Simulation summary

[r²SCAN] HfO2 (P42/nmc), W on Hf's site (remark: this charge state isn't settled): distance from the W atom to its nearest neighbour, O (charge -2) = 2.04 Å, displacement of the W atom from the lattice site (charge -2) = 0.45 Å
[r²SCAN] ruthenium metal (P63/mmc), substitutional Ti dopant, 96-atom host supercell: Bader charge of Ti = 1.43 e, shortest Ti-Ru distance = 2.66 Å, displacement of Ti off the lattice site = 0.00 Å, coordination number of Ti = 12, relaxation volume = 1.8 Å³, lowest principal value of the elastic dipole tensor = 3.2 eV
[r²SCAN] amorphous InGaZnO4, O atom (bonded to 2 Ga and 1 Zn at 1.82 to 2.00 Å), defect-free, quenched sample 2 (remark: such values missed their lab check; a learned potential made the glass): quadrupole coupling C_Q of ¹⁷O = 4.26 MHz, field-gradient asymmetry η = 0.58
[r2SCAN+rVV10] α-cristobalite SiO2(101) slab bearing 4.9 single silanols (≡Si-OH) per square nanometer of surface, band of the umbrella of CH3 bonded to N (4 modes per cell) at the reacting site after the step O-H* + HfCp(NMe2)3 → O-Hf(C5H5)(NMe2)2* + HNMe2, cell area 1.6 nm² (remark: such values missed their lab check in r2SCAN+rVV10; the product may have lower forms): harmonic wavenumber of the band's lowest mode = 1426 cm-1, harmonic wavenumber of the band's highest mode = 1459 cm-1
[HSE] unsaturated bond on a Ge atom bonded to three other Ge atoms, close to the interface of GeO2 on Ge(001), depth in Ge = 1.5 Å, relative to interface 2 (remark: one site in one model; shallow levels aren't counted): stable charge with the Fermi level at the VBM of Ge = 0.00 e, stable charge with the Fermi level at the CBM of Ge = -1 e
[DFT-LDA] tetragonal (P42/nmc) phase of ZrO2 doped with Mg on 3.12% of cation sites, with 1.56% of the O sites vacant for charge compensation, in-plane lattice fixed to the polar phase's (001) plane at -1% biaxial strain, most stable orientation of this phase, one Zr31MgO63 special quasirandom structure (remark: not checked against measurements): mean optical permittivity = 5.49
[r2SCAN ΔSCF on r2SCAN+rVV10 geometries] Mo(110)-(2×1)-O (θ = 1/2, 3-fold hollow sites), N atom (bonded to 2 C and Hf, and to 2 Mo of the surface) of intact adsorbed Hf(NMe2)4, surface coverage 0.89 nm⁻² (remark: its lab check passed, but had no case like this; partly dissociated, with a bond stretched by over 18%; at best metastable, as a reacted form is lower): core-level N 1s binding energy (from the Fermi level, calibrated to one measured line) = 398.41 eV
[PBEsol on HSE06 geometries] diamond cubic silicon (Fd-3m), defect pair of a substitutional B dopant and a Cr interstitial, 0 charge state, S = 5/2, near-C3v symmetry: net spin on all the B atoms = 0.10 electrons, net spin on all the Cr atoms = 3.10 electrons, net spin on all the Si atoms = 1.79 electrons
[LAK on r2SCAN geometries] a-GaZnO (Ga:Zn = 1:5), O vacancy holding one H (charge 0; as H on metal; the missing O was bonded to 1 Ga and 3 Zn; nearest metals Ga at 1.7 Å, Zn at 2.2 Å, Zn at 2.3 Å, Zn at 2.7 Å and Zn at 3.3 Å) (remark: not checked against measurements; a learned potential made the glass; it may ionize in a larger cell; this form is never the stable one in HSE06): standard deviation of the whole ESR pattern from In, Ga and H hyperfine splittings = 71.7 mT, standard deviation of the whole ESR pattern from In, Ga and H hyperfine splittings (without the nucleus that adds most) = 2.0 mT, participation ratio of the spin (as a share of a cell of about 150 atoms) = 0.046